melt-quenched amorphous InGaZnO₄ (quench rate 3 K/ps), O atom (neighbours Zn at 2.10 Å (which has 4 O), In at 2.15 Å (6 O), In at 2.18 Å (6 O), In at 2.32 Å (6 O); 2.55 Å from the defect) at interstitial H (charge -1; as H on metal; nearest metals Zn at 1.8 Å, In at 2.0 Å, Zn at 2.1 Å, Ga at 3.1 Å and Ga at 3.4 Å)
functional: HSE06 on r²SCAN geometries
remark: such values missed their lab check; a learned potential made the glass; usually not the lowest form at this charge; includes a lasting rearrangement of the glass
oxygen-17 quadrupolar coupling C_Q: 2.19 MHz
quadrupole asymmetry parameter η: 0.75